Calculated properties

1. Pd$_2$YSi [P6$_3$/mmc, hexagonal], (11-20) surface plane, d$_{slab}$ = 10.6 Å: DFT-PBEsol work function 4.07 eV
2. MoNb$_2$HfC$_4$ [C2/m, monoclinic], (010) surface plane, d$_{slab}$ = 7.9 Å: DFT-PBEsol work function 3.85 eV
3. Au$_2$Pd$_6$Pt [C2/m, monoclinic], (100) surface plane, d$_{slab}$ = 8.3 Å: DFT-HSE06 work function 5.14 eV
4. Rh$_2$FeGe, thin (100)-oriented layer, ~8 Å thick, indexed on the ordered crystal's axes, outermost Fe replaced by Co: DFT-r2SCAN work function 4.72 eV
5. MgIn2 [Cm], (010) surface, 6.7 Å film: DFT-r2SCAN work function 3.93 eV
6. Ta$_3$Zr$_2$Si$_4$ [P2$_1$/c, monoclinic], (010) surface plane, d$_{slab}$ = 3.4 Å: r2SCAN+SOC work function 3.96 eV
7. CaSr$_8$ [I4/mmm, tetragonal], (001) surface plane, d$_{slab}$ = 8.8 Å: DFT-r2SCAN work function 2.55 eV
8. CrW$_3$V$_4$ [P4/mmm, tetragonal], (110) surface plane, d$_{slab}$ = 8.5 Å: DFT-HSE06 work function 4.94 eV
9. ZnCuLa$_4$ [P4/mmm, tetragonal], (110) surface plane, d$_{slab}$ = 10.5 Å: DFT-r2SCAN work function 2.78 eV
10. Ga$_5$Sc$_4$Ca [P4/mmm, tetragonal], (110) surface plane, d$_{slab}$ = 7.1 Å: DFT-HSE06 work function 3.88 eV
11. GaZn$_2$Au$_2$Sc [P-3m1, trigonal], (11-20) surface plane, d$_{slab}$ = 6.7 Å: DFT-PBEsol work function 4.41 eV
12. Zn$_2$Pd$_3$Nb [P4/mmm, tetragonal], (110) surface plane, d$_{slab}$ = 6.0 Å: HSEsol work function 4.45 eV